r²SCAN predicts that the Na3Ca2TaO6 (010) surface in Fddd, no. 70 has an E_surf of 0.80 J/m^2.

r²SCAN predicts that the (10-1) surface of Rb4TiO4 in P-1 has an E_surf of 0.27 J/m^2.

r²SCAN+rVV10 predicts that the ZnInGeAs3 (11-1) surface in Cm, no. 8 has an E_surf of 0.82 J/m^2.

r²SCAN+rVV10 gives the Ni3In (10-10) surface in P63/mmc, no. 194 (spin-paired calculation) an E_surf of 1.74 J/m^2.

r²SCAN gives the Al39HfN40 (010) surface in Cm, no. 8 an E_surf of 2.33 J/m^2.

r²SCAN gives the BaTcO3 (110) surface in Pm-3m, no. 221 an E_surf of 1.50 J/m^2.

r²SCAN+D4 gives the (101) surface of Sb3SeS3 in P-1 (remark: perhaps lowered by a distortion) an E_surf of 0.23 J/m^2.

r²SCAN+rVV10 gives the AlTe (0001) surface in P-3m1, no. 164 an E_surf of 0.11 J/m^2.

r²SCAN gives the Hf5Sb3As (11-22) surface in P63/mcm, no. 193 an E_surf of 0.95 J/m^2.

r²SCAN predicts that the Ta3BeB5 (11-23) surface in R32, no. 155 has an E_surf of 2.25 J/m^2.

r²SCAN predicts that the (100) surface of OsTeS in P213 has an E_surf of 1.14 J/m^2.

r²SCAN predicts that the Ag3SbS4 (110) surface in Pmn21, no. 31 (remark: perhaps lowered by a distortion) has an E_surf of 0.16 J/m^2.

r²SCAN predicts that the Hf6N (0001) surface in R-3, no. 148 has an E_surf of 2.17 J/m^2.

r²SCAN gives the (110) surface of KNH2 in P21/m an E_surf of 0.11 J/m^2.

r²SCAN gives the CsTiTa2S6 (11-23) surface in P63/mcm, no. 193 an E_surf of 0.33 J/m^2.

r²SCAN+rVV10 predicts that the (101) surface of NdGaCl4 in I41/amd has an E_surf of 0.22 J/m^2.

r²SCAN gives the Mg2NiRhSb2 (101) surface in P-4m2, no. 115 (spin-paired calculation) an E_surf of 1.01 J/m^2.

r²SCAN+rVV10 gives the NaIn3Se3 (111) surface in Pnnm, no. 58 an E_surf of 0.51 J/m^2.

r²SCAN+rVV10 gives the Nb4C3 (24-1) surface in C2/c, no. 15 an E_surf of 2.38 J/m^2.

r²SCAN gives the Ti3VIr2O (211) surface in Fd-3m, no. 227 an E_surf of 2.47 J/m^2.

r²SCAN+rVV10 gives the KBa6CaBi3Te3 (01-12) surface in R3, no. 146 (remark: may be polar) an E_surf of 0.64 J/m^2.

r²SCAN predicts that the PtTe (21-30) surface in P63/mmc, no. 194 (remark: perhaps lowered by a distortion) has an E_surf of 0.36 J/m^2.

optB86b-vdW gives the Bi2Ge3Te6 (0001) surface in R3m, no. 160 an E_surf of 0.21 J/m^2.

r²SCAN predicts that the Zr2Sn (10-11) surface in P-62m, no. 189 has an E_surf of 1.65 J/m^2.